{"compound": "the gas-phase oxidative addition Rh(acac) + H2S → RhH(acac)(SH)", "system": "acac: acetylacetonate", "method": "ωB97X-D3(BJ)", "S···H distance for the cleaved bond in the product [angstrom]": 2.54, "Mayer bond index for the cleaved S-H bond in the product": 0.08, "r(Rh–S) for the bond formed in the product [angstrom]": 2.21, "MBO of the newly formed Rh–S bond in the product": 1.19, "r(Rh–H) for the bond formed in the product [angstrom]": 1.50, "MBO of the newly formed Rh–H bond in the product": 0.93}
{"compound": "the reactant complex of the gas-phase oxidative addition RhCp(CO) + H2S → RhHCp(SH)(CO)", "system": "singlet", "method": "ωB97X-D3(BJ)", "S-H internuclear distance for the bond broken in going from reactants to products [angstrom]": 1.35, "S–H Mayer BO (bond cleaved in the reaction)": 0.94, "r(Rh–S) for the bond made in the reaction [angstrom]": 2.28, "Mayer bond order of the new Rh–S bond made by the reaction": 0.70, "r(Rh–H) for the bond made in the reaction [angstrom]": 3.01, "Mayer bond order of the new Rh–H bond made by the reaction": 0.00}